First-principles data

Crystal & Space group & Functional & Remark & Result & experiment \\
\hline
WC & I41/amd & RPA@r2SCAN & - & ΔH_f 0.37 eV per atom & WC (hexagonal, P-6m2): formation enthalpy = -41 kJ/mol, or -0.212 eV/atom \\
Ti3Sn & Pm-3m, No. 221 & PBEsol & - & Poisson's ratio ν_H in the Hill approximation 0.365 & - \\
Sc2S2Se & R-3m, No. 166 & rev-vdW-DF2 & without LO-TO splitting & highest-frequency Γ mode without LO–TO splitting 345 cm-1 & - \\
BaSrZr2O6 & Amm2 & WC & - & cell volume per atom 14.4 Å3/atom & - \\